According to r2SCAN meta-GGA, orthorhombic La3Au5 [Fdd2] has a mean La Bader volume of 22.4 Å3 and a mean Au Bader volume of 27.1 Å3.